Computed values

Calculations on Al migration by the vacancy mechanism in Al3Sc (Pm-3m) (self-diffusion, rich limits set by the pure elements or spontaneous vacancies, ignoring other compounds) with r²SCAN (remark: this method missed its lab check; diffusion in real samples may be far faster) yield an Al-rich activation energy for diffusion via equilibrium vacancies of 2.57 eV and a Sc-rich activation energy for diffusion via equilibrium vacancies of 1.91 eV.

Calculations on gaseous SnCl4(OH2) (name: aquatetrachlorotin) with r²SCAN-D4//ωB97X-D3(BJ) (remark: not checked against measurements) yield an ionization energy without geometry relaxation of 10.57 eV, an adiabatic ionisation energy of 10.06 eV, an EA (vertical) of 1.17 eV, an adiabatic electron affinity (AEA) with the anion as a loose complex of fragments of 2.63 eV and an anion VDE (anion is a weakly bound complex of fragments) of 4.04 eV.

With transition-state theory on r²SCAN+rVV10, we obtain for the reaction SiH3CH3(g) → SiH2CH3* + H* (dissociative adsorption) at the two atoms of one dimer (bare Si and bare Si) on clean strained Si(001)-(2×1), ε∥ = −1.5% (2.29 nm² surface cell) (remark: this method missed its lab check on barriers) a common logarithm of the rate constant in s⁻¹ for the adsorbed reactant to cross the barrier at 800 °C of 10.7 and a common logarithm of the rate constant in s⁻¹ for the adsorbed reactant to cross the barrier at 1000 °C of 10.9.

Calculations on the third transition state in the aqueous cleavage of the Ge-O bond of GeF3-OSiH3 (a cluster model of SiGe's oxide) by H3PO4 (3 further explicit waters, etchant at 1 mol/L, associative path; at this point: H transfer) with B3LYP-D4/C-PCM yield a r(Ge–O_leaving) of 1.918 Å and a magnitude of the imaginary wavenumber of 608 cm⁻¹.

Calculations on the dissociative attachment process e + PtCl4 → Cl + PtCl3⁻ in the gas phase with CCSD(T)//ωB97X-D3(BJ) (remark: not checked against measurements) yield a thermochemical threshold Eth(0 K) of -2.54 eV.

Calculations on t-phase ZrO2 (P42/nmc) with 6.25% Er (cation-site basis) and 1.56% compensating O vacancies (O-site basis) (lattice-matched to the polar phase's (001) plane under -2% biaxial strain, own minimum-energy orientation, cation disorder from a single Zr30Er2O63 SQS) with r²SCAN+rVV10 yield a cell volume divided by the number of cation sites of 33.04 Å³ and an in-plane film stress, averaged over the two in-plane directions (tensile > 0) of -6.5 GPa.

Calculations on polar orthorhombic (Pca21) ZrO2 with Ti on 6.25% of the cation sites ((111) film at 0% biaxial strain, one quasi-random Zr30Ti2O64 cell, single domain, axis 1 the long one and 3 along the polarization as counted from fluorite) with PBEsol (remark: not checked against measurements) yield a piezoelectric tensor component e33 of -1.99 C/m2, a piezoelectric tensor component e31 of -2.53 C/m2, a piezoelectric tensor component e32 of -2.34 C/m2, a piezoelectric tensor component e15 of -0.47 C/m2 and a piezoelectric tensor component e24 of 0.73 C/m2.

Calculations on the reaction 1/2 [RhCl3]2(g) + 3 SiH2Cl2(g) → Rh(s) + 3 SiHCl3(g) + 3/2 H2(g) with RPBE//rev-vdW-DF2 (remark: this method missed its lab check, putting depositions too far uphill) yield an electronic reaction energy ΔEr of -3.74 eV, a Gibbs free energy of reaction at 200 °C and 1 bar partial pressure of each gas of -4.10 eV, a Gibbs free energy of reaction at 300 °C and 1 bar partial pressure of each gas of -4.17 eV and a Gibbs free energy of reaction at 400 °C and 1 bar partial pressure of each gas of -4.23 eV.

Calculations on the gas-phase dissociative ionization e⁻ + LaCl3(NHMe2) → LaCl3 + HNMe2⁺ + 2 e⁻ with B2GP-PLYP-D3(BJ)//ωB97X-D3(BJ) (remark: not checked against measurements) yield a thermochemical threshold Eth(0 K) of 9.73 eV.

Calculations on monoclinic (P21/c) Hf0.5Zr0.5O2 with Zn on 3.12% of the cation sites and compensating vacancies on 1.56% of the O sites (stress-free, one quasi-random Zr16Hf15ZnO63 cell) with LDA (remark: not checked against measurements) yield an orientationally averaged ε∞ of 5.10.

Calculations on a Zn atom (bonded to 3 O; to 4 O without the defect; 2.65 Å from the defect) at an O vacancy (charge 0; the missing O was bonded to 2 Ga and 1 Zn; nearest metals Ga at 1.5 Å, Ga at 1.8 Å, Zn at 2.7 Å, Ga at 3.4 Å and Zn at 3.5 Å) in amorphous phase of In-Ga-Zn-O with 1:3:2 cation stoichiometry with r²SCAN (remark: such values missed their lab check; a learned potential made the glass) yield a ⁶⁷Zn quadrupole coupling C_Q (eQV_zz/h) of 52.7 MHz and an electric field gradient asymmetry parameter of 0.07.

With r²SCAN+rVV10, we obtain for an adatom of S on free-standing monolayer 1T-PtS2 a favored charge state with the Fermi energy at the gap centre of 0.00 e.